DFT results

According to ωB97M-V//ωB97X-D3(BJ), gaseous RuEt (name: ethylruthenium) (remark: spin-contaminated) has a Ru(5s) character of the attached electron's orbital at the anion's equilibrium geometry of 80 %, a Ru(4d) character of the attached electron's orbital at the anion's equilibrium geometry of 13 %, an added-electron orbital character not attributable to occupied free-atom shells (geometry-optimized anion) of 5 % and an excess-electron orbital RMS radius (optimised anion) of 2.5 Å.
At the ωB97M-V//ωB97X-D3(BJ) level, gaseous Ru(C4H6) (name: (butadiene)ruthenium) shows a Ru(5s) character of the attached electron's orbital at the anion's equilibrium geometry of 67 %, a Ru(4d) character of the attached electron's orbital at the anion's equilibrium geometry of 6 %, an added-electron orbital character not attributable to occupied free-atom shells (geometry-optimized anion) of 20 % and an excess-electron orbital RMS radius (optimised anion) of 2.9 Å.
According to ωB97M-V//ωB97X-D3(BJ), gaseous Ru(dmbd) (name: (2,3-dimethylbutadiene)ruthenium) has a Ru(5s) character of the attached electron's orbital at the anion's equilibrium geometry of 69 %, a Ru(4d) character of the attached electron's orbital at the anion's equilibrium geometry of 4 %, an added-electron orbital character not attributable to occupied free-atom shells (geometry-optimized anion) of 20 % and an excess-electron orbital RMS radius (optimised anion) of 2.9 Å.
At the ωB97M-V//ωB97X-D3(BJ) level, gaseous RuF (name: ruthenium monofluoride) shows a Ru(5s) character of the attached electron's orbital at the anion's equilibrium geometry of 70 %, a Ru(4d) character of the attached electron's orbital at the anion's equilibrium geometry of 7 %, a F(2p) character of the attached electron's orbital at the anion's equilibrium geometry of 5 %, an added-electron orbital character not attributable to occupied free-atom shells (geometry-optimized anion) of 16 % and an excess-electron orbital RMS radius (optimised anion) of 2.1 Å.
According to ωB97M-V//ωB97X-D3(BJ), gaseous RuF(OH) (name: fluoro(hydroxo)ruthenium) has a Ru(5s) character of the attached electron's orbital at the anion's equilibrium geometry of 53 %, a Ru(4d) character of the attached electron's orbital at the anion's equilibrium geometry of 41 % and an excess-electron orbital RMS radius (optimised anion) of 1.8 Å.